Computed values

compound, symmetry, system, functional, computed smallest direct gap [eV]
At4MgSn, C2/m, "2D slab, 1-layer", r2SCAN+D3(BJ), 2.424